DFT results

(001)-oriented SnGeSi surface (space group #12), H-terminated 5.3 Å slab
functional: HSE
calculated energy band gap: 2.05 eV